{"compound": "VO (vanadium monoxide)", "space_group": "Pmmn", "method": "r2SCAN+DMFT at 600 K with no U on the anions", "DMFT absorption onset (α = 5 μm⁻¹) in the insulating state [eV]": 2.4, "solar-weighted absorptance of the 200-nm-thick insulator film from dynamical mean-field theory [%]": 25, "DMFT-calculated linear absorption coefficient for 633 nm light [per μm]": 1.0, "633 nm optical reflectivity within DMFT [%]": 20, "theoretical paramagnetic bandgap Eg in the dynamical mean-field theory optics calculation [eV]": 2.0}
{"compound": "K6Co2O5", "space_group": "P42/mnm", "method": "PBEsol+DMFT at 600 K with no U on the anions", "DMFT absorption onset (α = 5 μm⁻¹) in the insulating state [eV]": 2.6, "DMFT-calculated linear absorption coefficient for 633 nm light [per μm]": 2.8, "633 nm optical reflectivity within DMFT [%]": 10, "theoretical paramagnetic bandgap Eg in the dynamical mean-field theory optics calculation [eV]": 0.5, "solar-weighted absorptance of the 200-nm-thick insulator film from dynamical mean-field theory [%]": 38}
{"compound": "In2V2O7", "space_group": "C2/m", "method": "r2SCAN+DMFT at 600 K with no U on the anions", "remark": "with a gap that is probably too wide", "DMFT absorption onset (α = 5 μm⁻¹) in the insulating state [eV]": 0.7, "solar-weighted absorptance of the 200-nm-thick insulator film from dynamical mean-field theory [%]": 74, "DMFT-calculated linear absorption coefficient for 633 nm light [per μm]": 5.1, "633 nm optical reflectivity within DMFT [%]": 11}
{"compound": "CaFeTeO6", "space_group": "P312", "method": "PBEsol+DMFT at 600 K with no U on the anions", "DMFT absorption onset (α = 5 μm⁻¹) in the insulating state [eV]": 1.9, "DMFT-calculated linear absorption coefficient for 633 nm light [per μm]": 6.2, "633 nm optical reflectivity within DMFT [%]": 21, "theoretical paramagnetic bandgap Eg in the dynamical mean-field theory optics calculation [eV]": 0.4, "solar-weighted absorptance of the 200-nm-thick insulator film from dynamical mean-field theory [%]": 54}
{"compound": "PtVO4", "space_group": "I41md", "method": "r2SCAN+DMFT at 600 K with no U on the anions", "DMFT absorption onset (α = 5 μm⁻¹) in the insulating state [eV]": 1.1, "solar-weighted absorptance of the 200-nm-thick insulator film from dynamical mean-field theory [%]": 88, "DMFT-calculated linear absorption coefficient for 633 nm light [per μm]": 28.1, "633 nm optical reflectivity within DMFT [%]": 33}